Computed values

| Compound | Case | Functional | Remark | Binding energy to the surface (negative if bound) [eV] |
|---|---|---|---|---|
| WF6 adsorbate on a hydroxylated monoclinic ZrO2(-111) surface with a bridging OH coverage of 4.5 per nm² | non-dissociative adsorption, θ = 0.75 nm⁻² | ωB97M-V//r2SCAN+rVV10 | not checked against measurements; a bond of the surface opens | -2.94 |
| adsorbed HF on clean CoSi2(111) with a Si–Co–Si triple layer as the outermost layer | non-dissociative adsorption, θ = 0.91 nm⁻² | r2SCAN+rVV10 in VASP | not checked against measurements | -0.23 |